Simulation summary

Formula, Theory, Remark, "Al Bader charge, charge state 0 [e]", Nearest-neighbor distance of the Al atom (to Te) in the -1 charge state [Å], Height of aluminum above the surface atomic plane of the 2D layer (charge state -1) [Å], "Al Bader charge, charge state -1 [e]"
an adatom of Al on free-standing monolayer 2H-MoTe2, DFT-HSE06, "such sites, shapes and spins missed their lab check", 0.74, 2.84, 1.90, 0.71